r²SCAN molecular dynamics gives one impact of a neutral 25 eV Kr atom on (100)-oriented Si slab with a 2×1 reconstruction and every dimer atom singly terminated by F (incident along the normal, aimed at a point 0.1 Å from the highest Si atom, on a line that passes 0.59 Å from F 1.5 Å above the top and 0.10 Å from Si at the top, slab at 0 K, depths below the host's highest atom, negative above it) (remark: one trajectory, not a mean) a distance from the projectile to its nearest atom (at 1.3 fs) of 3.36 Å, a distance from the projectile to its nearest atom (at 9.8 fs) of 2.72 Å, a distance from the projectile to its nearest atom (at 18.5 fs) of 2.13 Å, a distance from the projectile to its nearest atom (at 27.9 fs) of 1.80 Å, a distance from the projectile to its nearest atom (at 40.4 fs) of 2.37 Å and a distance from the projectile to its nearest atom (at 54.2 fs) of 2.36 Å.